Calculated properties

C15 Cu2Mg; PBE+D3; modulus of elasticity in shear (isotropic) 45.5 GPa; Young's modulus (isotropic average) 120 GPa; isotropic Poisson's ratio 0.315; stiffness matrix element C11 154 GPa; stiffness matrix element C12 84.4 GPa; stiffness matrix element C13 84.4 GPa; vs experiment: shear modulus = 36 GPa (Voigt average from measured stiffnesses), C11 = 125 GPa, C12 = 71.7 GPa